DFT results

* NbC (Fm-3m), Mo migration by the vacancy mechanism, on Nb's site, paired with a vacancy of Nb: RPBE on r²SCAN geometries (remark: not checked against measurements; the ideal crystal is unstable in this method) solute–vacancy binding energy (positive = attractive) 0.13 eV
* ordinary Ga–O bond in the vicinity of the interface of amorphous Al2O3 on amorphous In3GaZn2O8, 0.4 Å into the amorphous Al2O3 from interface 1, total charge 0, reaction: Ga-O + H2O → Ga-OH + H-O: HSE06 + transition-state theory with a kT/h prefactor (remark: one path at one site in one model; not checked against measurements) lg(kf/s⁻¹), ZPE-corrected, at 125 °C 3.2, lg(kf/s⁻¹), ZPE-corrected, at 400 °C 7.4
* amorphous SiO2 surface with an OH density of 4.1 nm⁻², reaction O-[C4H12NSi]* + HfCp(NMe2)3 → O-Hf(C5H5)(NMe2)2* + [C4H12NSi]NMe2 (HfCp(NMe2)3 = (cyclopentadienyl)tris(dimethylamido)hafnium) at a full inhibitor layer of bis(dimethylamino)dimethylsilane (bound by SiMe2(NMe2)2 + H* → SiC4H12N* + C2H7N; 2.1 per nm²), less one molecule per cell,, 1.45 nm² cell: HSE06-D3(BJ)//r²SCAN+rVV10 (remark: not checked against measurements; one patch of a glass that a learned potential made; the reference layer relaxed to a lower form; the slab has a lower form) apparent activation energy relative to the separated reactants 1.32 eV, transition-state energy relative to the adsorbed state 2.27 eV, ΔE_rxn (separated reactants → adsorbed products) -0.28 eV, ΔE, separated reactants → separated products -0.52 eV
* RP Sr5Ti4O13, (001) film at -3% biaxial strain, space group Ccce, the ideal Ruddlesden-Popper cell's axes a ≤ b: r²SCAN+rVV10 (remark: not checked against measurements) unit-cell edge length a 3.776 Å, b 3.776 Å, lattice constant c 36.814 Å, V per formula unit 262.45 Å3, mean angle subtended at a shared anion by adjacent octahedral cations 168.9 deg
* dissociation of adsorbed CH3C into adsorbed CH2C and H on Ru(10-15): rev-vdW-DF2 TS C···H distance (bond cleavage) 1.58 Å, TS imaginary mode frequency with a frozen slab (absolute value) 902 cm^-1, q_ads(TS), net Bader charge -0.54 e, ZPE correction to the forward barrier -0.10 eV
* regular Si-Si bond with added F near the interface of Si4O5N2 on Si(001), 1.0 Å into the Si from interface 1: r2SCAN (remark: one site in one model; one charge is only metastable; the defect moves or rebonds away from this site; the same calculation in HSE06 missed its lab check) 0/-1 trap level above the silicon valence band edge 0.83 eV
* gaseous GeF2(OH), name: difluoro(hydroxo)germanium: ωB97M-V without VV10//ωB97X-D3(BJ) (remark: not checked against measurements) orientationally averaged static electronic polarizability 5.23 Å3
* bare CoSi2(111), ending in a Si-Co-Si trilayer, Br atom (bonded to Si and Co of the surface) of adsorbed atomic Br, coverage 0.91 per nm²: PBEsol ΔSCF on r²SCAN+rVV10 geometries (remark: not checked against measurements) Br 3d5/2 core-electron binding energy shift (ΔCEBE) relative to Br bound to H in an isolated HBr molecule once the adsorbate-free substrate's work function is added -3.09 eV
* gas-phase dissociation GaMe3(NH3)⁻ (in loosely held pieces) → GaMe2(NH3) + CH3⁻: ωB97M-V//ωB97X-D3(BJ) (remark: not checked against measurements; the ion is at best metastable; a dipole-bound anion wouldn't show in this basis) ΔE_diss(0 K) 2.63 eV
* aqueous cleavage of the Si-O bond of Si((CH2)3NH2)(OH)2-OSiH3 (a cluster model of a low-k film or a silane's monolayer) by F⁻, 3 further explicit waters, etchant at 1 mol/L, associative path: PBE0-D3(BJ)/SMD//B3LYP-D4 (remark: this method missed its lab check; the change with temperature is unreliable) log10(k_Eyring/s⁻¹) per bond at 80 °C with 1 mol/L etchant -0.7
* HF adsorbed on fluorinated β-Ga2O3(010), with 2.9 terminal F and 8.7 bridging F per nm², coverage 0.73 per nm², intact: r²SCAN+rVV10 (remark: not checked against measurements; the surface is metastable, as it has a lower form) adsorption energy (negative if bound) -1.37 eV
* reaction RhCl3* + Si* → RhCl2* + SiCl* on Si-terminated MnP-type RhSi(011) (axes b < a < c): rev-vdW-DF2 (remark: the saddle has no imaginary mode on a rigid slab; the barrier may be too low, as DFT didn't follow the whole path) TS Rh···Cl distance (bond cleavage) 2.43 Å, r(Cl···Si) of the newly forming bond in the transition structure 2.49 Å, q_ads(TS), net Bader charge -1.09 e, ZPE correction to the forward barrier -0.01 eV
* aluminum arsenide, Sn on the Al site, charge +1, no free-carrier scattering, 1e20 defects/cm³: HSE06 (partly with r²SCAN force constants) + T-matrix and Boltzmann transport (remark: the same calculation in r2SCAN missed its lab check on dopants that give free carriers; the defect's scattering is probably a little low) phonon thermal conductivity at 300 K with defect-induced force-constant changes but no mass difference 83.6 W m⁻¹ K⁻¹
* H_i in a-In-Ga-O (In:Ga = 1:2), mean over sites: HSE06 (relaxed in HSE06) (remark: a learned potential made the glass; not checked against measurements; in r2SCAN it would probably ionise first at some sites; a larger cell would probably lower r2SCAN's barrier at most sites) min. single-hop energy barrier for hydroxyl formation from H bound to metal, charge state -1 1.29 eV
* OH-terminated amorphous Al2O3 (7.2 OH nm⁻²), Cl atom (bonded to Si; Cl-Si 2.03 Å; one of 4 alike) of intact adsorbed Si2Cl6, coverage 0.90 per nm²: r²SCAN on r²SCAN+rVV10 geometries (remark: one small patch, and a learned potential made the glass; the surface is metastable, as it has a lower form; a bond of the surface opens) ground-state q_Bader(Cl) -0.73 e, Cl Bader charge (core-hole state, incl. hole charge) 0.03 e, increase in the adsorbate's Bader electron population with the core hole (an overestimate of the charge transfer) 0.08, range (max − min) of Cl 2p3/2 shifts over like atoms in the initial-state approximation 0.25 eV
* an isolated pair of neutral Ga and Sr atoms, lowest electronic state found, spin-unrestricted: scalar-relativistic LDA (remark: unlike r2SCAN's) net number of unpaired electrons at 0.8 Å 1
* wurtzite AlN with Sc on 33.3% of the cation sites, stress-free, one quasi-random Al32Sc16N48 cell: r²SCAN+rVV10 crystal density 3.390 g/cm^3, effective polar phonon frequency for E ⊥ c 614 cm^-1, ω_eff,∥ of the polar phonons (∥ c) 494 cm^-1
* gas-phase reaction Ru(PhEt)(tBu-dad) → Ru(tBu-dad) + PhEt, PhEt: ethylbenzene, tBu-dad: 1,4-di-tert-butyl-1,4-diazabutadiene: a collision-limit estimate on PBE0-D3(BJ) (remark: not checked against measurements; a ground state's spin is unsure) maximum possible log10 k∞ at 200 °C, k∞ in s⁻¹ -8.4, maximum possible log10 k∞ at 300 °C, k∞ in s⁻¹ -3.2, maximum possible log10 k∞ at 400 °C, k∞ in s⁻¹ 0.4
* Al8Mo3 (C2/m), stoichiometric crystal, cell with β = 101°: RPBE + transition-state theory with r²SCAN vibrations (remark: the same calculation in r2SCAN missed its lab check on diffusion in compounds; a lower path may exist) Ea of the net-transport (non-tracer) diffusivity of Mo along b at 300 °C 4.08 eV, log10 of the mass-transport (non-tracer) diffusion coefficient of Mo along the b axis in cm²/s at 100 °C -56.4, log10 of the mass-transport (non-tracer) diffusion coefficient of Mo along the b axis in cm²/s at 300 °C -37.2, log10 of the mass-transport (non-tracer) diffusion coefficient of Mo along the b axis in cm²/s at 400 °C -31.9
* gas-phase reaction CH3CH(CH3)NCHCHNH → CH3CHCH3 + NHCHCHN: RPBE//PBE0-D3(BJ) (remark: not checked against measurements) ΔHr(T = 298 K) 269.9 kJ mol⁻¹
* gaseous AsO2I, name: iododioxoarsenic: B2GP-PLYP-D3(BJ)//ωB97X-D3(BJ) (remark: not checked against measurements) ionization energy without geometry relaxation 10.90 eV, ionization energy (adiabatic) 10.94 eV, electron affinity E(optimized neutral) − E(optimized anion) 2.98 eV
* low-density non-crystalline InGaZnO4 (mass density 4.75 g/cm³), O atom (bonded to 3 In; 3.38 Å from the defect) at an O vacancy holding one H (charge +1; as H on metal; the missing O was bonded to 2 In and 1 Ga; nearest metals Ga at 1.8 Å, In at 2.3 Å, In at 2.4 Å, Ga at 3.3 Å and Zn at 3.4 Å): r2SCAN (remark: not checked against measurements; a learned potential made the glass; without the cell's charged background, about 0.2 eV higher per unit of positive charge; with the core hole its sign may differ) initial-state chemical shift of the O 1s binding energy from its mean in the defect-free film 0.75 eV, O 1s binding energy shift in the initial-state approximation, relative to the same atom without the defect 0.21 eV
* CH2C(CH)CH2 on the Al-terminated (100) surface of RuAl: rev-vdW-DF2 (remark: this method missed its lab check) E_f (vs. CH4(g), H2(g)) 3.50 eV
* rutile titanium dioxide, Cu on the Ti site, charge -1, spin 1, about D2h symmetry, nucleus: Cu with 6 O at 1.99 Å, part of the defect and with the most spin: PBEsol on HSE06 geometries (remark: transition-metal guests' couplings missed their lab check; the orbital term is left out, and may be large) ⁶³Cu anisotropic hyperfine constant b (A∥ = a + 2b) -12.1 MHz